Simulation summary

nitrogen diffusing along a symmetric Σ3 (111)[1-10] tilt boundary in FCC copper was studied in DFT-r2SCAN (remark: this method missed its lab check), where its substitutional N energy relative to the most stable N site there equals 0.85 eV and its interstitial N energy relative to the most stable N site there equals 0.00 eV.
the scission of the Si–Si bond in the Si native oxide model cluster SiH(OSiH<sub>3</sub>)(SiH<sub>3</sub>)-SiH<sub>3</sub> by aqueous NH<sub>2</sub>O⁻ (1 M etchant, 3 more waters treated explicitly, associative channel) was studied in LC-ωPBE-D3(BJ)/SMD//B3LYP-D4 (remark: this method missed its lab check; the change with temperature is unreliable), where its per-bond log10 TST rate (rate in s⁻¹) for 1 M etchant at T = 80 °C equals 3.0.
tantalum trialuminide (I4/mmm) (D0_22, constant P = 8 GPa, tension ∥ [100], other stress components relaxed, stress and strain relative to the hydrostatically compressed cell) was studied in DFT-r2SCAN (remark: past the first instability in r2SCAN), where its shortest Ta–Al bond length at peak stress among bonds present in the unstrained crystal equals 2.73 Å, its maximum Ta–Al bond length at peak stress (bonds as defined in the unstrained crystal) equals 3.01 Å, its shortest interatomic distance d(Al–Al) at the highest stress for pairs that were neighbours before straining equals 2.74 Å and its longest Al–Al bond length at peak stress (bonds as defined in the unstrained crystal) equals 3.00 Å.
Within ωB97M-V//ωB97X-D3(BJ), the gas-phase ligand exchange ZrF4 + SiCl4 → ZrClF3 + SiCl3F is found to have a ratio of the Eckart tunneling-corrected to the uncorrected rate constant for the highest TS at 100 °C of 1, a ratio of the Eckart tunneling-corrected to the uncorrected rate constant for the highest TS at 200 °C of 1, a ratio of the Eckart tunneling-corrected to the uncorrected rate constant for the highest TS at 300 °C of 1 and a ratio of the Eckart tunneling-corrected to the uncorrected rate constant for the highest TS at 400 °C of 1.
Within transition-state theory on r2SCAN+rVV10 with PBEsol's prefactor, a single Ir adatom at a B step (with a triangular microfacet) of Hf(0001) (remark: this method missed its lab check on barriers; the adatom is metastable, as it's lower once it enters or rearranges the surface; the slab's magnetism may be an artefact) is found to have a ledge-diffusion hop rate per path along the step bottom at 25 °C of 4.3e+07 s⁻¹, a ledge-diffusion hop rate per path along the step bottom at 100 °C of 3.6e+08 s⁻¹, a ledge-diffusion hop rate per path along the step bottom at 250 °C of 4.2e+09 s⁻¹ and a ledge-diffusion hop rate per path along the step bottom at 400 °C of 1.6e+10 s⁻¹.
Be<sub>In</sub> in bixbyite diindium trioxide (Ia-3) (charge -1, C1 symmetry, local vibrational mode: the highest of 3 found about its light atoms, mainly a stretch of O-Be) was studied in RPBE at r2SCAN's lattice (remark: its lab check passed, but had no case like this), where its harmonic wavenumber equals 780 cm^-1.
Within DFT-PBEsol, Ag substituting for Cu at the (211) twin boundary in θ-CuAl2 (one solute atom per 0.74 nm²) (remark: not checked against measurements) is found to have a lowest segregation energy, referenced to a substitutional site in bulk CuAl<sub>2</sub> (negative values favour segregation) of -0.14 eV.
Within BEEF-vdW + harmonic transition-state theory on rescaled rev-vdW-DF2 geometries and vibrations, outward O diffusion at Pd(111) (O overlayer of areal density 5.0 nm⁻² (3 atoms per cell), most weakly held atom rising from its optimal site 2.15 to 4.3 Å beneath the surface to its optimal site no more than 2.15 Å beneath it, remainder left adsorbed) (remark: not checked against measurements) is found to have a decimal logarithm of the rate constant k in reciprocal seconds at 200 °C of 3.9, a decimal logarithm of the rate constant k in reciprocal seconds at 300 °C of 5.5 and a decimal logarithm of the rate constant k in reciprocal seconds at 400 °C of 6.6.
An O atom (bonded to 1 In and 2 Ga; 3.14 Å from the defect) at an O vacancy holding one H (charge -1; as H on metal; the missing O was bonded to 2 Ga and 1 Zn; nearest metals Ga at 1.5 Å, Ga at 1.6 Å, Zn at 2.0 Å, Ga at 3.5 Å and Zn at 3.5 Å) in amorphous In-Ga-Zn oxide (In:Ga:Zn = 1:3:2) was studied in LAK on r2SCAN geometries (remark: such values missed their lab check; a learned potential made the glass; metals trap two of the electrons, and in HSE06 such forms are almost never as stable as charge +1), where its ¹⁷O quadrupolar coupling constant C_Q equals 4.54 MHz.
A vanadium interstitial defect in dititanium nitride (P4<sub>2</sub>/mnm) was studied in optB86b-vdW on r2SCAN geometries (remark: not checked against measurements), where its solution energy of V relative to bulk V equals 4.37 eV.
Within HSE06 on r2SCAN geometries, an O atom (bonded to 2 In and 1 Zn; to 2 In, 1 Ga and 1 Zn without the defect; 3.31 Å from the defect) at an O vacancy (charge 0; the missing O was bonded to 2 In, 1 Ga and 1 Zn; nearest metals Zn at 1.5 Å, Ga at 1.6 Å, In at 2.7 Å, In at 2.7 Å and Zn at 3.2 Å) in amorphous InGaZnO_x (In/Ga/Zn molar ratio 2/1/2) (remark: such values missed their lab check; a learned potential made the glass) is found to have a ¹⁷O quadrupolar coupling constant C_Q of -3.71 MHz.
Within r2SCAN+rVV10, a freestanding (001)-oriented monoclinic HfO<sub>2</sub> (P21/c) thin film with a thickness of 6 cation layers (2×1 cell, bare, Al–F codoped (1 Al for Hf, 1 F for O) per 53 Å² cell, dopants in the middle layers) (remark: not checked against measurements) is found to have a mean Δ bond vector, doped vs undoped, cation layer 1 from the surface, symmetrized over both faces of 0.03 Å, a mean Δ bond vector, doped vs undoped, cation layer 2 from the surface, symmetrized over both faces of 0.06 Å and a mean Δ bond vector, doped vs undoped, cation layer 3 from the surface, symmetrized over both faces of 0.14 Å.
the aqueous cleavage of the Nb-O bond of NbO(OH)2-ONbO(OH)2 (a cluster model of Nb2O5) by HF2⁻ (3 further explicit waters, etchant at 1 mol/L, a path on which the metal first binds the new group) was studied in r2SCAN-D4/SMD//B3LYP-D4 (remark: this method missed its lab check; rough, as its top isn't a saddle; the metal has fewer neighbors than in many solids, so may react far more easily than its film; the metal may hold too few waters; ωB97M-V's barriers on metals are below measured ones; forms with a further bridge, which can be much lower, were left out), where its Gibbs free energy barrier at 25 °C (largest rise from the reactants or any preceding minimum) equals 50.7 kJ mol⁻¹ and its per-bond log10 TST rate (rate in s⁻¹) for 1 M etchant at T = 25 °C equals 3.9.
A surface Ga atom (bonded to 3 O, and to N of the adsorbate; 1.1 Å below the adsorbate-free surface's top heavy atom) beside the adsorbed product of the step Hf(NMe2)3* → Hf(NMe2)2* + NMe2* (earlier: Hf(NMe2)4 dissociates at its bond to NMe2) on clean amorphous InGaZnO<sub>4</sub> surface (surface concentration Γ = 0.86 nm⁻²) was studied in r2SCAN ΔSCF on r2SCAN+rVV10 geometries (remark: its lab check passed, but had no case like this; one small patch, and a learned potential made the glass; its calibration, in a metal, may not carry over; the product may have lower forms), where its BE(Ga 2p3/2) relative to E<sub>vac</sub> of the surface prior to adsorption (single-line experimental calibration) equals 1123.01 eV.
An ordered monolayer of the carboxylic acid C19H38O2 (R-COOH → RCOO* + H*, R = octadecyl, H* on a surface anion) on clean alpha-Al<sub>2</sub>O<sub>3</sub> (1-102) was studied in rev-vdW-DF2 (remark: this kind of calculation missed its lab check), where its more stable of the coverages 2.74 and 4.11 by energy per molecule equals 4.11 molecules/nm².
Within HISS, O_i in the interfacial region of Si<sub>2</sub>N<sub>2</sub>O on Si(001) (bonded to 2 Si (charge 0) or 2 Si (charge -2), 0.6 Å into Si from interface 2) (remark: one site in one model; a metastable level in HSE06; its rebonding leaves an atom further out short of a bond; the defect moves or rebonds away from this site; the same calculation in HSE06 missed its lab check) is found to have a (-1/-2) charge transition level above the Si VBM of 0.06 eV.